Au₂CaSnS₃Te (Cm); r²SCAN; average Ca-site bond length (4 nearest neighbors) 2.894 Å